Crystal, Case, Method, Remark, Result
bare W(110), "reaction [S]* + SiH2I2 → I* + [S]SiH2I* at a full inhibitor layer of butanethiol (bound by BuSH → C4H9* + S* + ½ H2; 2.7 per nm²), 1.48 nm² cell, gas at 10 Pa", transition-state theory on r²SCAN+rVV10, not checked against measurements; with estimated vibrations, log10 of the pre-exponential factor for the reaction from the adsorbed state in s⁻¹ at 400 °C 12.9; base-10 logarithm of the unimolecular rate constant from the adsorbed state in s⁻¹ at 400 °C 7.4
bare Ru(0001), "reaction Ru(tmm)(CO)3 → Ru(tmm)(CO)3* (between the inhibitors; Ru(tmm)(CO)3 = tricarbonyl(trimethylenemethane)ruthenium) at a full inhibitor layer of trimethylamine (bound by NMe3 → C3H8N* + ½ H2; 3.2 per nm²), less one molecule per cell,, 1.57 nm² cell, gas at 10 Pa", transition-state theory on r²SCAN+rVV10, "not checked against measurements; from a constrained structure, not a true saddle; the top may be a constrained point on the way into the layer; with estimated vibrations", log10 of the pre-exponential factor for the reaction from the adsorbed state in s⁻¹ at 250 °C 12.8; base-10 logarithm of the unimolecular rate constant from the adsorbed state in s⁻¹ at 250 °C 9.8
bare TiN(100), "reaction HfCpCl3 → C5H4Cl3Hf* + H* (by C-H scission, with the H going to the surface's N; HfCpCl3 = trichloro(cyclopentadienyl)hafnium), 1.16 nm² cell, gas at 10 Pa", transition-state theory on r²SCAN+rVV10, this method missed its lab check on sticking probabilities; with estimated vibrations, log10 of the pre-exponential factor for the reaction from the adsorbed state in s⁻¹ at 250 °C 12.9; base-10 logarithm of the unimolecular rate constant from the adsorbed state in s⁻¹ at 250 °C 3.8
amorphous SiO2 with 4.1 OH per nm², "reaction O-H* + Ru(cymene)(chd) → O-Ru(chd)(cymene·H)* (Ru(cymene)(chd) = (1,3-cyclohexadiene)(p-cymene)ruthenium) at a full inhibitor layer of acetic acid (bound by AcOH + OH* → C2H3O2* + H2O; 3.4 per nm²), less one molecule per cell,, 1.45 nm² cell, gas at 10 Pa", transition-state theory on r²SCAN+rVV10, not checked against measurements; an unconfirmed saddle; one patch of a glass that a learned potential made; the slab has a lower form; with estimated vibrations, log10 of the pre-exponential factor for the reaction from the adsorbed state in s⁻¹ at 250 °C 12.2; base-10 logarithm of the unimolecular rate constant from the adsorbed state in s⁻¹ at 250 °C -6.1
amorphous HfO2 with 6.7 OH per nm², "reaction O-H* + Hf(NEtMe)4 → O-Hf(NEtMe)3* + HNEtMe (Hf(NEtMe)4 = tetrakis(ethylmethylamido)hafnium) at a full inhibitor layer of butanethiol (bound by BuSH + OH* → C4H9S* + H2O; 3.3 per nm²), 1.19 nm² cell, gas at 10 Pa", transition-state theory on r²SCAN+rVV10, "not checked against measurements; from a constrained structure, not a true saddle; one patch of a glass that a learned potential made; with estimated vibrations", log10 of the pre-exponential factor for the reaction from the adsorbed state in s⁻¹ at 250 °C 9.4; base-10 logarithm of the unimolecular rate constant from the adsorbed state in s⁻¹ at 250 °C -4.1
β-Si3N4(0001) with 6.0 OH/nm² and 6.0 NH/nm², "reaction N-H* + Hf(NMe2)4 → N-Hf(NMe2)3* + HNMe2 (Hf(NMe2)4 = tetrakis(dimethylamido)hafnium), 1.50 nm² surface unit cell, gas-phase pressure of 10 Pa", transition-state theory on r²SCAN+rVV10, "this method missed its lab check on sticking probabilities; an upper limit; from a constrained structure, not a true saddle; the slab has a lower form; with estimated vibrations", log10 of the pre-exponential factor for the reaction from the adsorbed state in s⁻¹ at 250 °C 13.9; base-10 logarithm of the unimolecular rate constant from the adsorbed state in s⁻¹ at 250 °C 7.2
OH-terminated amorphous Al2O3 (7.2 OH nm⁻²), "reaction O-H* + MoO2Cl2 → O-MoO2Cl* + HCl at a full inhibitor layer of ethanethiol (bound by EtSH + OH* → C2H5S* + H2O; 4.5 per nm²), 1.11 nm² surface unit cell, gas-phase pressure of 10 Pa", transition-state theory on r²SCAN+rVV10, not checked against measurements; an unconfirmed saddle; one patch of a glass that a learned potential made; the slab has a lower form; with estimated vibrations, log10 of the pre-exponential factor for the reaction from the adsorbed state in s⁻¹ at 400 °C 13.2; base-10 logarithm of the unimolecular rate constant from the adsorbed state in s⁻¹ at 400 °C 3.1
clean copper (111) surface, "reaction [C4H10N]* + Ru(EtCp)2 → EtCp* + [C4H10N]Ru(EtCp) (Ru(EtCp)2 = bis(ethylcyclopentadienyl)ruthenium) at a full inhibitor layer of butylamine (bound by BuNH2 → C4H10N* + ½ H2; 6.1 per nm²), 1.48 nm² surface unit cell, gas-phase pressure of 10 Pa", transition-state theory on r²SCAN+rVV10, "not checked against measurements; a surface atom is drawn up, over an unknown barrier; an inhibitor lifts off the surface, over an unknown barrier; from a constrained structure, not a true saddle; with estimated vibrations", log10 of the pre-exponential factor for the reaction from the adsorbed state in s⁻¹ at 250 °C 13.9; base-10 logarithm of the unimolecular rate constant from the adsorbed state in s⁻¹ at 250 °C -43.6